Simulation summary

rVV10 run on MnCuSe₂ [#115] finished: elastic constant C12 = 19.36 GPa, elastic constant C13 = 19.13 GPa, elastic constant C33 = 35.58 GPa, elastic constant C44 = 8.49 GPa, largest spin moment on one atom = 3.711 μB, Poisson's ratio (Hill average) = 0.302
DFT (PBEsol) run on CaTiCu₂ [#123] finished: elastic constant C12 = 67.38 GPa, elastic constant C13 = 52.97 GPa, elastic constant C33 = 143.4 GPa, elastic constant C44 = 36.10 GPa, largest spin moment on one atom = 0.215 μB, Drude plasma energy (mean over directions) = 3.804 eV
DFT (PBEsol) run on CoAu₃ [#123] (remark: not the ground state) finished: elastic constant C12 = 140.2 GPa, elastic constant C13 = 162.4 GPa, elastic constant C33 = 191.9 GPa, elastic constant C44 = 46.09 GPa, largest spin moment on one atom = 1.815 μB, Poisson's ratio (Hill average) = 0.403
DFT (PBEsol) run on HfMnPt₂ [#139] finished: elastic constant C12 = 156.2 GPa, elastic constant C13 = 159.3 GPa, elastic constant C33 = 354.3 GPa, elastic constant C44 = 110.8 GPa, largest spin moment on one atom = 3.389 μB, Poisson's ratio (Hill average) = 0.308
DFT (PBEsol) run on CoPt₂Sn [#123] (remark: not the ground state) finished: elastic constant C12 = 184.8 GPa, elastic constant C13 = 158.6 GPa, elastic constant C33 = 332.1 GPa, elastic constant C44 = 92.87 GPa, largest spin moment on one atom = 1.004 μB, Poisson's ratio (Hill average) = 0.314
DFT (PBEsol) run on CoPtNi₂ [#123] finished: elastic constant C12 = 183.2 GPa, elastic constant C13 = 191.0 GPa, elastic constant C33 = 332.1 GPa, elastic constant C44 = 153.2 GPa, largest spin moment on one atom = 1.825 μB, Poisson's ratio (Hill average) = 0.295
DFT (PBEsol) run on AgRuAu2 [I-4m2] finished: elastic constant C12 = 148.8 GPa, elastic constant C13 = 162.6 GPa, elastic constant C33 = 215.9 GPa, elastic constant C44 = 76.18 GPa, largest spin moment on one atom = 1.454 μB, Poisson's ratio (Hill average) = 0.372
DFT (PBEsol) run on PdNi2Al [P4/mmm] finished: elastic constant C12 = 173.1 GPa, elastic constant C13 = 161.4 GPa, elastic constant C33 = 264.7 GPa, elastic constant C44 = 126.7 GPa, largest spin moment on one atom = 0.306 μB, Poisson's ratio (Hill average) = 0.311
DFT (PBEsol) run on Mn₂CoIn [#99] (remark: doubtful) finished: elastic constant C12 = 88.59 GPa, elastic constant C13 = 120.8 GPa, elastic constant C33 = 186.8 GPa, elastic constant C44 = 107.0 GPa, largest spin moment on one atom = 2.474 μB, Poisson's ratio (Hill average) = 0.277
DFT (r2SCAN) run on Zr₂FeZn [#123] finished: elastic constant C12 = 79.92 GPa, elastic constant C13 = 79.23 GPa, elastic constant C33 = 155.6 GPa, elastic constant C44 = 28.13 GPa, largest spin moment on one atom = 1.851 μB, Poisson's ratio (Hill average) = 0.346
DFT (PBEsol) run on TiIrCoIn [#216] finished: elastic constant C12 = 176.1 GPa, elastic constant C44 = 93.59 GPa, largest spin moment on one atom = 0.992 μB, Poisson's ratio (Hill average) = 0.356, longitudinal speed of sound in a polycrystal = 4.937 km/s, transverse speed of sound in a polycrystal = 2.335 km/s
DFT (r2SCAN) run on LaEuPo₂ [#123] finished: elastic constant C12 = 46.70 GPa, elastic constant C13 = 8.55 GPa, elastic constant C33 = 109.5 GPa, elastic constant C44 = 13.05 GPa, largest spin moment on one atom = 6.967 μB, Poisson's ratio (Hill average) = 0.269